Calculated properties

DFT-HSE06 predicts that TaVIr$_2$Ge$_2$ in Pm, #6 has a calculated band gap of 1.22 eV.

DFT-HSE06 predicts that Gd$_2$H$_2$IBr$_3$ in P3m1, #156 has a calculated band gap of 4.15 eV.

DFT-HSE06 predicts that YUS$_4$ in C2/m, #12 has a calculated band gap of 2.21 eV.

DFT-HSE06 predicts that RbLaMgTe$_3$ in Cmcm, #63 has a calculated band gap of 2.49 eV.

DFT-r2SCAN gives Ta$_3$RuB$_7$ in Cmcm, #63 a calculated band gap of 0.00 eV.

DFT-HSE06 predicts that C12H16Cl2N2O in P-1 has a calculated band gap of 3.36 eV.

DFT-r2SCAN predicts that Zr$_7$Ni$_3$ in P6$_3$mc, #186 has a calculated band gap of 0.00 eV.

r2SCAN+U gives Cs4NpO5 in I4 a calculated band gap of 2.30 eV.

DFT-HSE06 predicts that Cd$_3$Te$_2$Se in Cc, #9 has a calculated band gap of 1.47 eV.

DFT-HSE06 predicts that Na$_2$LiMnH$_6$ in Fm$\bar{3}$m, #225 has a calculated band gap of 2.74 eV.

DFT-HSE06 gives Ba3HfS5 in I4/mcm a calculated band gap of 2.43 eV.

DFT-HSE06 gives Rb$_3$CeHo$_3$Se$_8$ in R$\bar{3}$m, #166 (remark: 4f levels left out) a calculated band gap of 1.95 eV.

DFT-HSE06 gives K$_3$GeSe$_3$ in C2/m, #12 a calculated band gap of 2.85 eV.

DFT-HSE06 gives Na$_2$LiVF$_6$ in P2$_1$/c, #14 a calculated band gap of 3.64 eV.

DFT-r2SCAN predicts that Sc$_2$MnRu$_5$B$_2$ in P4/mbm, #127 has a calculated band gap of 0.00 eV.

DFT-HSE06 gives C9H9ClO in Fdd2 a calculated band gap of 4.14 eV.

DFT-HSE06 gives Li$_2$AgPtCl$_8$ in P$\bar{1}$, #2 a calculated band gap of 1.36 eV.

DFT-HSE06 predicts that AgNbCl$_6$ in C2/m, #12 has a calculated band gap of 2.22 eV.

DFT-HSE06 gives TlBa$_2$YO$_5$ in Cmc2$_1$, #36 a calculated band gap of 2.49 eV.

DFT-HSE06 gives Cs$_2$KYCl$_6$ in P2$_1$/c, #14 a calculated band gap of 6.75 eV.

DFT-HSE06 gives Tl2TiBr5Cl in I4mm a calculated band gap of 2.45 eV.

DFT-HSE06 predicts that Ag2O in Ibam has a calculated band gap of 0.91 eV. When Ag2O (Pn-3m) is measured, the band gap is 1.2 eV (approximate value).

DFT-HSE06 gives Na$_3$Ho$_3$SnS$_8$ in R$\bar{3}$m, #166 (remark: 4f levels left out) a calculated band gap of 1.70 eV.

DFT-r2SCAN gives CuAu in C2/m, #12 a calculated band gap of 0.00 eV.